Calculated properties

gaseous Re(OH), name: hydroxorhenium by binary-encounter-Bethe (BEB) theory on G0W0 levels//ωB97X-D3(BJ) (remark: not checked against measurements) → total electron-impact ionization cross section at 8 eV 0.205 Å², total electron-impact ionization cross section at 10 eV 0.811 Å², total electron-impact ionization cross section at 12 eV 1.79 Å², total electron-impact ionization cross section at 15 eV 3.22 Å², total electron-impact ionization cross section at 20 eV 5.17 Å², total electron-impact ionization cross section at 30 eV 7.39 Å²
m-hafnia, Cu–Al complex (Cu_i–Al_Hf), charge +3, spin 1/2, about C1 symmetry, nucleus: Hf with 7 O at 2.01 to 2.31 Å, 2.14 Å from the atom with the most spin by r2SCAN on HSE06 geometries → net spin on the atom (in its Voronoi cell) -0.012 electrons
cubic Cu (copper) (space group #225), random substitution of copper by iridium, concentration of 12.0 per 100 host sites by PBEsol → root-mean-square displacement of the atoms from their lattice sites 0.04 Å, largest principal strain against the perfect crystal at equal volume (in any cell, uncertain by up to 2 points) 0.2 %
the reaction TaF5* → TaF4* + F* on Si-terminated TaSi2(10-12) precovered with 15.7 F per nm², 1.53 nm² cell by rev-vdW-DF2 (remark: this method missed its lab check on clean surfaces' barriers; the layer has a lower arrangement that the search missed; the surface itself rearranges; counts from the reactant's rearranged layer; the search may have missed a lower arrangement of the layer; may include a further rebuilding of the surface) → energy of the transition state less that on the clean surface, both relative to the gas 0.26 eV
clean TiN(100) surface, ordered monolayer of the sulfonic acid C18H38O3S (R-SO3H → RSO3* + ½ H2, R = octadecyl), coverage 3.74 molecules nm⁻², 1 per surface cell by r2SCAN+rVV10 on rev-vdW-DF2 geometries (remark: this kind of calculation missed its lab check; such changes were mostly too negative) → change in work function on coating 1.22 eV
cubic Y2O3 (space group Ia-3), Fe on Y's site, charge -2, spin 3/2, on the Y site with 6 O at a mean 2.28 Å, about C1 symmetry, nucleus: O with 4 Y at 2.22 to 2.29 Å, 3.72 Å from the atom with the most spin by DD-PBE0 on HSE06 geometries → isotropic ¹⁷O hyperfine coupling a 3.90 MHz, axial ¹⁷O hyperfine coupling b (A∥ = a + 2b) 0.72 MHz, net spin on the atom (in its Voronoi cell) -0.047 electrons
a single Fe adatom on W(211) by transition-state theory on PBEsol (remark: the same calculation in r2SCAN+rVV10 missed its lab check on barriers) → rate per path of hopping in the easiest direction (25 °C) 740 s⁻¹, rate per path of hopping in the easiest direction (100 °C) 63000 s⁻¹, rate per path of hopping in the easiest direction (250 °C) 1e+07 s⁻¹, rate per path of hopping in the easiest direction (400 °C) 1.7e+08 s⁻¹
a-Ga-Zn-O (cation ratio Ga:Zn = 1:1), O atom (neighbours Ga at 1.83 Å (which has 4 O), Ga at 1.88 Å (4 O), Ga at 2.11 Å (5 O)), pristine structure from quench run 7, 1 eV line broadening, absolute energy scale set by the measured peak of ZnO by LAK with a full core hole on r2SCAN geometries (remark: such values missed their lab check; a learned potential made the glass) → onset of the O K-edge absorption (where the cross-section reaches 0.25 Mb) 532.43 eV, centroid of the O K-edge absorption (over 528 to 548 eV) 538.57 eV, peak energy of the O K-edge absorption (1st of 3 peaks) 534.0 eV, peak energy of the O K-edge absorption (2nd of 3 peaks) 535.7 eV, peak energy of the O K-edge absorption (3rd of 3 peaks) 540.0 eV
cubic diamond (carbon), O–Be complex (O_C–Be_C), charge +1, spin 1/2, about Cs symmetry, nucleus: C with 4 C at 1.53 to 1.55 Å, 4.02 Å from the atom with the most spin, mean of 2 alike by HSE06 → isotropic ¹³C hyperfine coupling a 6.85 MHz, axial ¹³C hyperfine coupling b (A∥ = a + 2b) 3.55 MHz, net spin on the atom (in its Voronoi cell) 0.023 electrons, net s spin on the atom (in its PAW sphere) 0.001 electrons, net p spin on the atom (in its PAW sphere) 0.016 electrons
Sb_Si at the (103)[010] symmetric tilt grain boundary in C11b WSi2, solute concentration at the boundary of 1 atom/1.00 nm² by r2SCAN (remark: not checked against measurements) → segregation energy from a substitutional site in bulk WSi2 (negative if bound) (most stable site) -0.38 eV
vitreous La2Si2O7, reaction Si-O + NH3 → Si-NH2 + H-O of one molecule with one Si-O bond, for one 1.63 Å Si–O bond chosen for a low-energy transition state, attacked Si bonded to 4 O, leaving O bonded to 1 Si and 2 La at 100° and 130° to that bond by PBE0-D3(BJ) on r2SCAN+rVV10 geometries (remark: the same calculation in r2SCAN+rVV10 missed its lab check on reaction energies; a learned potential made the glass; other bonds change too; the search is unsure in glasses with a metal; includes a lasting rearrangement of the glass) → reaction energy (from the free gas and the empty glass, negative if favourable) -0.30 eV
the reaction SiH3CH3* → CH3* + SiH3* on Co/Si-terminated CoSi(100) precovered with 1.3 iPr-amd per nm², 1.56 nm² cell, iPr-amd: N,N'-diisopropylacetamidinate by optB88-vdW//rev-vdW-DF2 (remark: the same calculation in rev-vdW-DF2 missed its lab check on clean surfaces' barriers; the barrier may be too high, as the path starts above the reactants' lowest state; the clean surface was searched harder than the layer; the clean surface's cell may differ in width; the clean surface's value is doubtful) → energy of the transition state less that on the clean surface, both relative to the gas 0.26 eV